First-principles data

With LDA, we obtain for CdZnSSe [P3m1] (-0.5% biaxial strain in the (0001) plane) an energy relative to the unstrained cell of 0.510 meV/atom and a mean in-plane stress, positive in tension of -0.606 GPa.

With PBE+D3, we obtain for a two-dimensional structure of gallium monoselenide (+1.5% uniaxial strain in its plane, at right angles to a shortest lattice vector) an energy relative to the unstrained cell of 1.525 meV/atom and a uniaxial stress, positive in tension of 1.028 N/m.

With SevenNet-l3i5 (machine-learned potential), we obtain for In3AlO6 [R3] (-0.8% biaxial strain in the (0001) plane) an energy relative to the unstrained cell of 1.702 meV/atom and a mean in-plane stress, positive in tension of -2.863 GPa.

Calculations on MoSTe [R3m, #160] (+3% biaxial strain in the (0001) plane) with PBE+D3(BJ) yield an energy relative to the unstrained cell of 21.61 meV/atom and a mean in-plane stress, positive in tension of 5.619 GPa.

Calculations on MgO5Zn4 [R-3m, #166] (+3.38% shear strain between [0001] and [11-20]) with SevenNet-l3i5 (machine-learned potential) yield an energy relative to the unstrained cell of 1.945 meV/atom and a shear stress of 1.832 GPa.

With PET-OMAD-S (machine-learned potential), we obtain for Al4As3Sb [R3m, #160] (+2% biaxial strain in the (0001) plane, other dimensions held) an energy relative to the unstrained cell of 8.677 meV/atom and a mean in-plane stress, positive in tension of 2.728 GPa.

Calculations on Co3NiSi8 [C2/m, #12] (+1% uniaxial strain along [100]) with GFN1-xTB (tight binding) yield an energy relative to the unstrained cell of 0.569 meV/atom and a uniaxial stress, positive in tension of 1.287 GPa.

Calculations on indium triiodide [P2_1/c, #14] (+1.5% biaxial strain in the (001) plane) with rev-vdW-DF2 yield an energy relative to the unstrained cell of 0.684 meV/atom and a mean in-plane stress, positive in tension of 0.168 GPa.

Calculations on Ba2F2Fe2OS2 [I4/mmm, #139] (-1.2% uniaxial strain along [001]) with PET-OMat-S (machine-learned potential) yield an energy relative to the unstrained cell of 0.543 meV/atom and a uniaxial stress, positive in tension of -0.792 GPa.

Calculations on Ge2Si3Sn [P3m1, #156] (+2.25% uniaxial strain along [1-100]) with GFN1-xTB (tight binding) yield an energy relative to the unstrained cell of 2.951 meV/atom and a uniaxial stress, positive in tension of 1.832 GPa.

Calculations on MnP-type NiSi [Pnma] (-1% biaxial strain in the (010) plane) with PBEsol yield an energy relative to the unstrained cell of 1.445 meV/atom and a mean in-plane stress, positive in tension of -1.919 GPa.

With GFN1-xTB (tight binding), we obtain for MoS3Se3W2 [Cm, #8] (-1.5% biaxial strain in the (001) plane) an energy relative to the unstrained cell of 5.248 meV/atom and a mean in-plane stress, positive in tension of -3.193 GPa.

Calculations on Fe4GeSi3 [R3, #146] (+2% biaxial strain in the (0001) plane) with PBEsol yield an energy relative to the unstrained cell of 12.29 meV/atom and a mean in-plane stress, positive in tension of 8.576 GPa.

Calculations on AgCuAl [P3m1] (+2.4% uniaxial strain along [0001]) with PET-OMAD-S (machine-learned potential) yield an energy relative to the unstrained cell of 4.655 meV/atom and a uniaxial stress, positive in tension of 4.306 GPa.

Calculations on a two-dimensional structure of SSeTi (-1.5% uniaxial strain in its plane, at right angles to a shortest lattice vector) with GFN1-xTB (tight binding) yield an energy relative to the unstrained cell of 1.175 meV/atom and a uniaxial stress, positive in tension of -0.620 N/m.

Calculations on GeSiTaTi [Pmmn, #59] (-1.2% biaxial strain in the (100) plane) with MACE-MPA-0 (machine-learned potential) yield an energy relative to the unstrained cell of 2.995 meV/atom and a mean in-plane stress, positive in tension of -2.505 GPa.